Computed values

GeS2 (space group I-42d) by r2SCAN → density 3.13 g/cm³, energy above competing phases 7 meV/atom, cohesive energy 3.66 eV/atom [measured: GeS2 (phase not stated): density = 2.94 g/cm³ (287 K), cohesive energy = 3.63 eV per atom (heats of formation)]
Y2PtSe (space group Cmcm) by r2SCAN → density 8.03 g/cm³, energy above competing phases 22 meV/atom, cohesive energy 5.80 eV/atom, states at Fermi level 0.64 per eV per atom
HfO4Sr2 (space group P4_2/ncm) by r2SCAN → density 6.51 g/cm³, energy above competing phases 11 meV/atom, cohesive energy 6.49 eV/atom
stannite CuGaSe4Zn2 by r2SCAN → density 5.41 g/cm³, energy above competing phases 4 meV/atom, cohesive energy 3.18 eV/atom